Computed values

Q: What does r2SCAN meta-GGA give for NaLiRaSnSe4 (#82)?
A: The atomic volume is 29.5 A^3/atom.

Task: estimate the DFT (PBEsol) result for La4Al3PtGe4 (#5).
Answer: atomic volume 22.9 A^3/atom

Task: estimate the revM06 result for Tl2SeBr6 (#87) (remark: doubtful: the step to a band edge, which was taken from another method's bands, may not hold here).
Answer: calculated band gap Eg 3.66 eV

Q: What does OFR2 give for InAl4PAs4 (#160) (+1.5% uniaxial strain parallel to [0001])?
A: The total energy per atom referenced to zero strain is 1.969 meV per atom and the applied uniaxial stress (σ > 0 for tension) is 1.905 GPa.

Task: estimate the PET-OMat-S (machine-learned potential) result for Ga5N2P2As (#160).
Answer: atomic volume 17.6 A^3/atom

Q: What does DFT (PBEsol) give for Ta5NbN6 (#44) (remark: without LO-TO splitting)?
A: The highest optical phonon frequency at Γ is 710 cm-1.

Q: What does r2SCAN meta-GGA give for Ga3AlN3P (R3m)?
A: The atomic volume is 13.2 A^3/atom.

Task: estimate the DFT (PBEsol) result for C49 titanium disilicide (under uniaxial strain of +4.5% in the [001] direction, other dimensions fixed).
Answer: wavenumber of the lowest-lying optical phonon at the Brillouin zone centre (negative if imaginary) 182.3 cm-1

Task: estimate the DFT-LDA result for hafnium trisulfide (#11) (+3% uniaxial strain parallel to [100]).
Answer: total energy per atom referenced to zero strain 5.392 meV per atom and applied uniaxial stress (σ > 0 for tension) 3.212 GPa

Q: What does HISS give for chalcopyrite lithium gallium selenide?
A: The K0 is 42 GPa.

Task: estimate the DFT (PBEsol) result for Si5Ge (#119).
Answer: calculated minimum direct energy gap 0.496 eV

Q: What does SevenNet-l3i5 (machine-learned potential) give for RuGe2 (#140)?
A: The K0 is 169 GPa.

Q: What does MACE-MPA-0+D3(BJ) (machine-learned potential) give for O1-nickel dioxide (remark: doubtful: it relaxed to a cell whose proportions differ from the given one's by over 8%; without LO-TO splitting)?
A: The highest optical phonon frequency at Γ is 611 cm-1.

Task: estimate the PET-OMat-S (machine-learned potential) result for Cd4SbAsI2 (I-4).
Answer: wavenumber of the lowest-lying optical phonon at the Brillouin zone centre (negative if imaginary) 22.86 cm-1

Q: What does TASK give for MoRhNi (#194)?
A: The net spin moment is 0.36 Bohr magnetons per atom.

Q: What does rev-vdW-DF2 give for zirconium disulfide (#186)?
A: The atomic volume is 22.7 A^3/atom.